First-principles data

Compound & Symmetry & Theory & Result \\
\hline
Zr2ON2 & I4/mmm & r²SCAN & √⟨u_c²⟩ of Zr at 298 K 0.072 Å; rms thermal displacement of Zr atoms normal to the c axis at 298 K 0.065 Å; √⟨u_c²⟩ of O at 298 K 0.078 Å; rms thermal displacement of O atoms normal to the c axis at 298 K 0.146 Å; √⟨u_c²⟩ of N at 298 K 0.100 Å; rms thermal displacement of N atoms normal to the c axis at 298 K 0.069 Å \\
triclinic Ag2 F8 Pd1 Ru1 & P-1 & r²SCAN & root-mean-square displacement of Ag along one axis at 298 K 0.156 Å; root-mean-square displacement of Pd along one axis at 298 K 0.133 Å; root-mean-square displacement of Ru along one axis at 298 K 0.114 Å; root-mean-square displacement of F along one axis at 298 K 0.176 Å \\